Computed values

formula  symmetry  method  result
Ca3Au2Al7  R-3m  DFT (r2SCAN)  Vzz at the Au nucleus -15.8 ×10²¹ V/m²; η of the EFG at Au 0.00; absolute value of the nuclear quadrupole coupling constant of gold 209 MHz; highest pure quadrupole resonance frequency of gold 105 MHz
Eu3Ir2H12  P-3m1  DFT (r2SCAN)  Vzz at the Ir nucleus 0.34 ×10²¹ V/m²; η of the EFG at Ir 0.00; absolute value of the nuclear quadrupole coupling constant of iridium 6.67 MHz; highest pure quadrupole resonance frequency of iridium 3.33 MHz
Rb2Ag2HgCl6  R-3m  r²SCAN+rVV10  Vzz at the Rb nucleus -0.046 ×10²¹ V/m²; absolute value of the nuclear quadrupole coupling constant of rubidium 0.150 MHz; highest pure quadrupole resonance frequency of rubidium 0.075 MHz
BaAuBi2  Cmcm  r²SCAN+rVV10  Vzz at the Au nucleus 9.05 ×10²¹ V/m²; η of the EFG at Au 0.34
Ag4AuO4  I4/m  DFT (r2SCAN)  Vzz at the Ag nucleus -6.41 ×10²¹ V/m²; Vzz at the Au nucleus 14.9 ×10²¹ V/m²; η of the EFG at Au 0.00; absolute value of the nuclear quadrupole coupling constant of gold 198 MHz; highest pure quadrupole resonance frequency of gold 98.8 MHz
IrGe4  Ccce  DFT (r2SCAN)  Vzz at the Ir nucleus 16.6 ×10²¹ V/m²; η of the EFG at Ir 0.38; absolute value of the nuclear quadrupole coupling constant of iridium 328 MHz; highest pure quadrupole resonance frequency of iridium 168 MHz
Ba12CuAu5  C2/m  r²SCAN+rVV10  Vzz at the Cu nucleus 0.26 ×10²¹ V/m²; η of the EFG at Cu 0.19; absolute value of the nuclear quadrupole coupling constant of copper 1.36 MHz; highest pure quadrupole resonance frequency of copper 0.683 MHz
HfPdAu  P4/nmm  DFT (r2SCAN)  Vzz at the Hf nucleus 0.64 ×10²¹ V/m²; absolute value of the nuclear quadrupole coupling constant of hafnium 52.5 MHz; highest pure quadrupole resonance frequency of hafnium 11.2 MHz
HgZnS2  Pna21  DFT (r2SCAN)  Vzz at the Hg nucleus 2.53 ×10²¹ V/m²; η of the EFG at Hg 0.80; absolute value of the nuclear quadrupole coupling constant of mercury 23.7 MHz; highest pure quadrupole resonance frequency of mercury 13.1 MHz
Yb5Pt3  P63/mcm  DFT (r2SCAN)  Vzz at the Pt nucleus -13.2 ×10²¹ V/m²; η of the EFG at Pt 0.21
AuGeBi  C2  r²SCAN+rVV10  Vzz at the Au nucleus 29.1 ×10²¹ V/m²; η of the EFG at Au 0.17; absolute value of the nuclear quadrupole coupling constant of gold 385 MHz; highest pure quadrupole resonance frequency of gold 193 MHz
NiPtGe2  Pmc21  DFT (r2SCAN)  Vzz at the Pt nucleus 7.45 ×10²¹ V/m²; η of the EFG at Pt 0.72
SrCa2LaPt  P4/mmm  DFT (r2SCAN)  Vzz at the Pt nucleus 39.8 ×10²¹ V/m²; η of the EFG at Pt 0.00
Mg6Rh2Ir  P-3m1  DFT (r2SCAN)  Vzz at the Ir nucleus -0.68 ×10²¹ V/m²; η of the EFG at Ir 0.00; absolute value of the nuclear quadrupole coupling constant of iridium 13.5 MHz; highest pure quadrupole resonance frequency of iridium 6.73 MHz
Ba5Sr3Au2  Ibam  DFT (r2SCAN)  Vzz at the Au nucleus 0.79 ×10²¹ V/m²; η of the EFG at Au 0.57; absolute value of the nuclear quadrupole coupling constant of gold 10.4 MHz; highest pure quadrupole resonance frequency of gold 5.49 MHz
Au2F5  C2/c  DFT (r2SCAN)  Vzz at the Au nucleus -17.2 ×10²¹ V/m²; η of the EFG at Au 0.74; absolute value of the nuclear quadrupole coupling constant of gold 228 MHz; highest pure quadrupole resonance frequency of gold 124 MHz
Ba2Mg3Ag2  C2/m  DFT (r2SCAN)  Vzz at the Ba nucleus -7.17 ×10²¹ V/m²; η of the EFG at Ba 0.94; absolute value of the nuclear quadrupole coupling constant of barium 40.9 MHz; highest pure quadrupole resonance frequency of barium 23.2 MHz; Vzz at the Ag nucleus 9.19 ×10²¹ V/m²; η of the EFG at Ag 0.40
Zr2AuIn  P4/mmm  DFT (r2SCAN)  Vzz at the Au nucleus -18.0 ×10²¹ V/m²; η of the EFG at Au 0.00
Sr2PtAl7  P-4m2  DFT (r2SCAN)  Vzz at the Pt nucleus -10.4 ×10²¹ V/m²; η of the EFG at Pt 0.00
SrHgRe2O8  C2/m  r²SCAN+rVV10  Vzz at the Hg nucleus 1.42 ×10²¹ V/m²; η of the EFG at Hg 0.15
Sc2Ni3IrSi4  P-4m2  DFT (r2SCAN)  Vzz at the Ir nucleus -5.36 ×10²¹ V/m²; η of the EFG at Ir 0.00
Zr2MnIn  Pmma  DFT (r2SCAN)  Vzz at the Zr nucleus -3.44 ×10²¹ V/m²; η of the EFG at Zr 0.39; absolute value of the nuclear quadrupole coupling constant of zirconium 14.6 MHz; highest pure quadrupole resonance frequency of zirconium 4.27 MHz; Vzz at the Mn nucleus 5.15 ×10²¹ V/m²; η of the EFG at Mn 0.10
Mg2Ag5Au  Pbam  DFT (r2SCAN)  Vzz at the Au nucleus -8.15 ×10²¹ V/m²; η of the EFG at Au 0.62
IrAgZn4  C2/m  DFT (r2SCAN)  Vzz at the Ir nucleus 15.0 ×10²¹ V/m²; η of the EFG at Ir 0.93; absolute value of the nuclear quadrupole coupling constant of iridium 296 MHz; highest pure quadrupole resonance frequency of iridium 168 MHz